DFT results

With DFT-r2SCAN, we obtain for the (10-10) surface of NbMnAs (P-62m) (22.3 Å film) (remark: not the ground state) an electronic density of states near the Fermi level (within about 0.2 eV) of 0.661 states/eV per atom, a spin polarization near the Fermi level of -8.60 % and a highest spin magnetic moment among all atomic sites of 4.171 μB.